DFT results

- Al<sub>2</sub>Si<sub>2</sub>O<sub>7</sub> (C2/c, No. 15), H interstitial: derived from HSE06, and from the study of a defect (r²SCAN, against HSE06's band edges) H⁺ formation energy at the hydrogen donor level 2.77 eV
- InGa<sub>2</sub>AlO<sub>6</sub> (C2/c, No. 15), H interstitial: derived from HSE06, and from a hydrogen-like model (on r²SCAN's band mass), and from the study of a defect (r²SCAN, against HSE06's band edges) H⁺ formation energy at the hydrogen donor level 1.49 eV
- Sn<sub>3</sub>GeO<sub>8</sub> (Immm, No. 71), H interstitial: derived from HSE06, and from a hydrogen-like model (on r²SCAN's band mass), and from the study of a defect (r²SCAN, against HSE06's band edges) H⁺ formation energy at the hydrogen donor level 0.97 eV
- red lead (Pb<sub>3</sub>O<sub>4</sub>), H interstitial: derived from HSE06, and from the study of a defect (r²SCAN, against HSE06's band edges) H⁺ formation energy at the hydrogen donor level 0.53 eV
- Sr<sub>3</sub>(BO<sub>3</sub>)<sub>2</sub> (R-3c, No. 167), H interstitial: derived from HSE06, and from the study of a defect (r²SCAN, against HSE06's band edges) H⁺ formation energy at the hydrogen donor level 2.26 eV